{"compound": "adsorbed Cr monomer at a type-B step (triangular microfacet) on Pt(111)", "method": "RPBE", "remark": "the same calculation in r2SCAN+rVV10 missed its lab check on barriers; the saddle is unconfirmed", "step-down diffusion barrier via the hopping mechanism, relative to the upper-edge site [eV]": 0.440, "step-edge (Ehrlich–Schwoebel) barrier for interlayer hopping, descent saddle minus terrace saddle [eV]": 0.346}
{"compound": "a single Ru adatom at an A step (with a square microfacet) of Hf(0001)", "method": "RPBE", "remark": "the same calculation in r2SCAN+rVV10 missed its lab check on barriers; the program warned about an electronic state; the slab's magnetism may be an artefact", "step-down diffusion barrier via the hopping mechanism, relative to the upper-edge site [eV]": 0.714, "step-edge (Ehrlich–Schwoebel) barrier for interlayer hopping, descent saddle minus terrace saddle [eV]": 0.222}
{"compound": "adsorbed Zn monomer at a type-B step (triangular microfacet) on Ti(0001)", "method": "r2SCAN+rVV10", "remark": "this method missed its lab check on barriers; the program warned about an electronic state", "step-down diffusion barrier via the hopping mechanism, relative to the upper-edge site [eV]": 0.672, "interlayer diffusion barrier by the exchange (push-out) mechanism, from the upper step edge [eV]": 0.269}